Simulation summary

When a (001) slab of Na3Ge3TaSi2O14 (space group P1) (same orientation, cut at a different position) is calculated with r2SCAN (remark: may be polar), the γ_surf is 0.97 J/m^2.
When the (010) surface of Na23Sb7S32 (space group C2) is calculated with r2SCAN, the γ_surf is 0.26 J/m^2.